Calculated properties

Within MACE-MPA-0 (machine-learned potential), IrRh2Zn in Cmmm is found to have a compression modulus of 246 GPa.
GaInK$_{2}$H$_{4}$ in Amm2 was studied in PBEsol0, where its compression modulus equals 19 GPa.
Within HSE06, GaAl$_{3}$Ba$_{2}$O$_{8}$ in P1 is found to have a compression modulus of 85 GPa.
MnBa$_{2}$O$_{3}$ in Immm was studied in PET-OMat-S (machine-learned potential), where its compression modulus equals 56 GPa.
Zn$_{3}$Mg$_{2}$Se$_{4}$Te in R3m was studied in SevenNet-l3i5 (machine-learned potential), where its compression modulus equals 47 GPa.
MoAs$_{2}$ in C2/m (C2/m before relaxation) was studied in PET-OMAD-S (machine-learned potential), where its compression modulus equals 144 GPa.
Within PBEsol+D3(BJ), LiSi2P3 in Imm2 is found to have a compression modulus of 72 GPa.
Within SevenNet-l3i5 (machine-learned potential), Ti3Pt2PdZn2Al in Amm2 is found to have a compression modulus of 145 GPa.